crystal, space group, case, functional, remark, result
alpha-quartz SiO2, P3221, "B on Si's site next to a vacancy of O, net spin 1 μB at charge 0 and 0 μB at charge -1", DD-r²SCAN + one-dimensional multiphonon theory with HSE06 coupling, "the pair isn't bound at some charges; one vibration describes it poorly; near or past the s-wave limit, so it only shows fast capture; depends on where the coupling is taken; such values missed their lab check badly, and real capture can be far faster", direct multiphonon capture cross-section at 300 K (electron capture at charge 0) 6.5e-18 cm²
monoclinic O2Zr, No. 14, "point defect N_{O}, charge 0, spin 1/2, on the O site with 3 Zr at a mean 2.09 Å, about C1 symmetry, nucleus: O with 3 Zr at 2.05 to 2.16 Å, 2.83 Å from the atom with the most spin", PBEsol on HSE06 geometries, this charge is never the stable one, isotropic ¹⁷O hyperfine coupling a -6.56 MHz; axial ¹⁷O hyperfine coupling b (A∥ = a + 2b) -6.74 MHz; quadrupole coupling eQVzz/h of ¹⁷O -0.77 MHz; net spin on the atom (in its Voronoi cell) 0.043 electrons